DFT results

iridium (Ir) (space group Fm-3m, cubic), uniaxial tension along [111] superimposed on a constant hydrostatic pressure of 8 GPa, other stress components relaxed, stress and strain relative to the hydrostatic state by r2SCAN meta-GGA -> lowest phonon frequency (over a small supercell's wavevectors without the translations, negative if imaginary, at 5% tensile strain) 2.30 THz, lowest phonon frequency (over a small supercell's wavevectors without the translations, negative if imaginary, at 7.5% tensile strain) 0.72 THz